Simulation summary

Compound, Method, Remark, Result
"P63mc beryllium oxide (10-10) covered by R-3m thallium bismuth telluride (0001), coincidence cell 2", r2SCAN+rVV10 with HSE06 band edges, -, band offset VBM(TlBiTe2) − VBM(BeO) 4.25 eV; band offset CBM(TlBiTe2) − CBM(BeO) -5.14 eV
P63/mmc tungsten diselenide (0001) covered by Imma Ca3GeO (110), r2SCAN+rVV10 with HSE06 band edges, -, band offset VBM(Ca3GeO) − VBM(WSe2) 1.29 eV; band offset CBM(Ca3GeO) − CBM(WSe2) 0.482 eV
P42/mnm magnesium bismuthate (101) covered by P3121 aluminum phosphate (10-10), r2SCAN+rVV10 with HSE06 band edges, -, band offset VBM(AlPO4) − VBM(Bi2MgO6) -2.47 eV; band offset CBM(AlPO4) − CBM(Bi2MgO6) 4.30 eV
R-3c iridium trifluoride (10-14) covered by Fm-3m lithium fluoride (100), r2SCAN+rVV10 with HSE06 band edges, -, band offset VBM(LiF) − VBM(IrF3) -3.81 eV; band offset CBM(LiF) − CBM(IrF3) 4.81 eV
Fm-3m Li2Te(110) on C2/m Ga2O3(100), r2SCAN+rVV10 with HSE06 band edges, -, band offset VBM(Li2Te) − VBM(Ga2O3) 3.49 eV; band offset CBM(Li2Te) − CBM(Ga2O3) 2.24 eV
Fm-3m BaTe(100) on Cmc21 Bi2SiO5(100), r2SCAN+rVV10 with HSE06 band edges, -, band offset VBM(BaTe) − VBM(Bi2SiO5) 2.45 eV; band offset CBM(BaTe) − CBM(Bi2SiO5) 0.753 eV
"Cccm SrGa2Te4 (110) covered by R-3m yttrium oxyfluoride (0001), coincidence cell 2", r2SCAN+rVV10 with HSE06 band edges, -, band offset VBM(YOF) − VBM(SrGa2Te4) -2.74 eV; band offset CBM(YOF) − CBM(SrGa2Te4) 3.07 eV
"Fm-3m SrO(100) on I-42d CuGaS2(101), fit 2", r2SCAN+rVV10 with HSE06 band edges, -, band offset VBM(SrO) − VBM(CuGaS2) -0.598 eV; band offset CBM(SrO) − CBM(CuGaS2) 1.99 eV
"I4/mmm bismuth oxyselenide (112) covered by Pnnm ruthenium diantimonide (010), coincidence cell 2", r2SCAN+rVV10 with HSE06 band edges, -, band offset VBM(RuSb2) − VBM(Bi2O2Se) 0.747 eV; band offset CBM(RuSb2) − CBM(Bi2O2Se) 0.320 eV
Fm-3m LiCl(100) on Pmc21 AlGaN2(010) [wurtzite (10-10)], r2SCAN+rVV10 with HSE06 band edges, -, band offset VBM(LiCl) − VBM(AlGaN2) -1.91 eV; band offset CBM(LiCl) − CBM(AlGaN2) 1.59 eV
Pbam calcium orthostannate (010) covered by P-3m1 lanthanum oxide (0001), r2SCAN+rVV10 with HSE06 band edges, -, band offset VBM(La2O3) − VBM(Ca2SnO4) 0.188 eV; band offset CBM(La2O3) − CBM(Ca2SnO4) 0.987 eV
Imma zinc orthostannate (010) [spinel (110)] covered by P-4m2 InGaAs2 (112) [zincblende (110)], r2SCAN+rVV10 with HSE06 band edges, -, band offset VBM(InGaAs2) − VBM(Zn2SnO4) 2.21 eV; band offset CBM(InGaAs2) − CBM(Zn2SnO4) -0.0446 eV
R-3c indium fluoride (10-14) covered by P2/c Lu2WO6 (001), r2SCAN+rVV10 with HSE06 band edges, -, band offset VBM(Lu2WO6) − VBM(InF3) 2.03 eV; band offset CBM(Lu2WO6) − CBM(InF3) 0.338 eV
"I-42d MgGeAs2(110) on R-3m RbSmO2(10-11), fit 3", r2SCAN+rVV10 with HSE06 band edges, 4f levels left out, band offset VBM(MgGeAs2) − VBM(RbSmO2) 1.91 eV; band offset CBM(MgGeAs2) − CBM(RbSmO2) -1.46 eV
Imm2 SrSi6N8 (010) covered by P63/mmc sodium antimonide (0001), r2SCAN+rVV10 with HSE06 band edges, -, band offset VBM(Na3Sb) − VBM(SrSi6N8) 1.41 eV; band offset CBM(Na3Sb) − CBM(SrSi6N8) -2.15 eV
P-3m1 CaZn2As2(0001) on R-3m MgB9N(10-11), r2SCAN+rVV10 with HSE06 band edges, -, band offset VBM(CaZn2As2) − VBM(MgB9N) 0.749 eV; band offset CBM(CaZn2As2) − CBM(MgB9N) -0.390 eV